Calculated properties

According to LAK, a neutral vacant oxygen site (Va_O) (site 6 of 8) in monoclinic Ti₃GeO₈ [Cm] (36-atom cell, from the pure elements) (remark: doubtful: it includes the strain energy of another functional's geometry) has a defect formation enthalpy ΔHf of 5.8 eV.
According to LDA, monoclinic ordered Mg₀.₄Cd₀.₆O [Cm] has a volume per atom of 14 Å3/atom.